Within LAK on r2SCAN geometries, an O atom (bonded to 2 In and 2 Zn; 3.80 Å from the defect) at an O vacancy (charge +2; the missing O was bonded to 1 In, 1 Ga and 1 Zn; nearest metals In at 2.6 Å, Zn at 2.7 Å, Zn at 2.8 Å, Ga at 2.9 Å and In at 3.1 Å) in melt-quenched amorphous InGaZnO4 (quench rate 270 K/ps) (remark: such values missed their lab check; a learned potential made the glass; includes a lasting rearrangement of the glass) is found to have a C_Q (e²qQ/h) of ¹⁷O of 2.45 MHz.
Within r2SCAN meta-GGA, an O atom (bonded to 3 Ga; 3.97 Å from the defect) at an O vacancy (charge +2; the missing O was bonded to 3 Ga; nearest metals Ga at 2.0 Å, Ga at 2.2 Å, Ga at 2.3 Å, Ga at 3.2 Å and Ga at 3.9 Å) in amorphous In-Ga oxide (In:Ga = 1:5) (remark: such values missed their lab check; a learned potential made the glass) is found to have a C_Q (e²qQ/h) of ¹⁷O of 4.97 MHz and an EFG asymmetry parameter η of 0.24.
Within r2SCAN meta-GGA, an O atom (bonded to 1 In and 3 Zn; 2.95 Å from the defect) at interstitial H (charge -1; as a hydroxyl; nearest metals Zn at 2.3 Å, Zn at 2.4 Å, Ga at 2.5 Å, In at 2.7 Å and In at 3.0 Å) in amorphous In-Ga-Zn oxide (In:Ga:Zn = 1:2:1) (remark: such values missed their lab check; a learned potential made the glass; metals trap two of the electrons, and in HSE06 such forms are almost never as stable as charge +1) is found to have a C_Q (e²qQ/h) of ¹⁷O of -1.53 MHz and an EFG asymmetry parameter η of 0.33.
Within LAK on r2SCAN geometries, an O atom (bonded to 3 In and 1 Zn; 3.93 Å from the defect) at interstitial H (charge -1; as H on metal; nearest metals Zn at 1.7 Å, In at 1.9 Å, Zn at 2.3 Å, In at 2.7 Å and In at 3.3 Å) in amorphous In-Ga-Zn-O (In:Ga:Zn = 3:1:1) (remark: such values missed their lab check; a learned potential made the glass; usually not the lowest form at this charge; includes a lasting rearrangement of the glass) is found to have a C_Q (e²qQ/h) of ¹⁷O of 2.18 MHz.
Within LAK on r2SCAN geometries, an O atom (bonded to 2 In and 1 Ga at 1.84 to 2.06 Å) in amorphous In-Ga-Zn oxide (In:Ga:Zn = 1:1:2) (defect-free, quenched sample 2) (remark: such values missed their lab check; a learned potential made the glass) is found to have a C_Q (e²qQ/h) of ¹⁷O of 5.86 MHz.
An O atom (bonded to 1 In and 3 Zn; 3.56 Å from the defect) at an O vacancy (charge 0; the missing O was bonded to 1 In and 3 Zn; nearest metals Zn at 1.7 Å, Zn at 1.8 Å, In at 2.0 Å, Zn at 2.4 Å and In at 3.3 Å) in amorphous In-Zn oxide (In:Zn = 1:3) was studied in r2SCAN meta-GGA (remark: such values missed their lab check; a learned potential made the glass; the sign means little, as η is near 1), where its C_Q (e²qQ/h) of ¹⁷O equals 2.97 MHz and its EFG asymmetry parameter η equals 0.96.
Within LAK on r2SCAN geometries, an O atom (bonded to 1 In and 2 Ga; 3.75 Å from the defect) at an O vacancy holding one H (charge +1; as H on metal; the missing O was bonded to 3 In; nearest metals In at 2.0 Å, In at 2.2 Å, In at 2.2 Å, Ga at 3.0 Å and Zn at 3.1 Å) in amorphous In-Ga-Zn oxide (In:Ga:Zn = 4:2:3) (remark: such values missed their lab check; a learned potential made the glass) is found to have a C_Q (e²qQ/h) of ¹⁷O of 4.48 MHz.
Within HSE06 on r2SCAN geometries, an O atom (bonded to 1 In and 2 Ga at 1.85 to 2.16 Å) in amorphous In-Ga-Zn-O (In:Ga:Zn = 2:2:1) (defect-free, quenched sample 1) (remark: such values missed their lab check; a learned potential made the glass) is found to have a C_Q (e²qQ/h) of ¹⁷O of 5.76 MHz.